When Ti2TaC (space group P63/mmc) (at 20 GPa) is calculated with hybrid DFT (HSE06), the calculated band gap is 0.00 eV.
We ran DFT-PBEsol on BaCe2O4 (space group Cmcm) and found that its V/N is 16.7 Å3/atom.
When CsAgO2 (space group Cmcm) is calculated with SevenNet-l3i5 (machine-learned potential), the E_f is -0.68 eV atom⁻¹.
We ran PET-OMat-S (machine-learned potential) on Cr4AgHgSe8 (space group F-43m) (remark: without LO-TO splitting) and found that its top zone-centre optical mode is 277 cm⁻¹.